r2SCAN+rVV10 predicts that 1,3-dimethylimidazol-2-ylidene adsorbed on β-Si3N4(0001) with 6.0 F and 6.0 NH per nm² (coverage 0.67 per nm², intact) has a min. nonbonded d(C···H), C in adsorbate, H in surface of 2.12 Å.
r2SCAN+rVV10 predicts that 3-hexyne adsorbed on Si(100)-(2×1), with one H on each dimer atom (coverage 0.85 per nm², intact) (remark: at best metastable, as a reacted form is lower in r2SCAN+rVV10) has a min. nonbonded d(C···H), C in adsorbate, H in surface of 2.66 Å.
r2SCAN+rVV10 predicts that BiMe3 adsorbed on α-cristobalite SiO2(101) with 4.9 single silanols per nm² (coverage 0.61 per nm², intact) has a min. nonbonded d(C···H), C in adsorbate, H in surface of 2.34 Å and a largest change in d(Bi–C) from the free to the adsorbed molecule of 0.012 Å.